HSE03 predicts that the neutral Va$_\text{Ba}$ defect (site 1 of 2) in Ba$_3$OSi (Imma, No. 74) (supercell size: 30 atoms) (remark: doubtful: the moment doesn't fit the electron count, so bands are partly filled on this k-mesh) has a calculated energy separation between the highest filled and lowest empty states of 0.000 eV, a total spin magnetic moment of the cell of 1.25 μB and a highest spin moment of any atom of 0.392 μB.
HSE06+D3(BJ) predicts that the neutral Va$_\text{Bi}$ defect (next to 3 Se and 3 Te) in Bi$_2$Sb$_4$Se$_3$Te$_6$ (P3m1, No. 156) (supercell size: 45 atoms) has a calculated energy separation between the highest filled and lowest empty states of 0.000 eV.
HSE06 hybrid DFT gives the Cs$_\text{Rb}$ defect in cubic perovskite O$_3$RbU (1 in every 8 substituted) a calculated energy separation between the highest filled and lowest empty states of 3.400 eV, a total spin magnetic moment of the cell of 8 μB and a highest spin moment of any atom of 0.879 μB.
r2SCAN meta-GGA gives the Zn$_\text{Hg}$ defect (next to 1 S and 3 Se) in Hg$_3$SSe$_2$ (Cm, No. 8) (1 in every 18 substituted) a calculated energy separation between the highest filled and lowest empty states of 0.000 eV.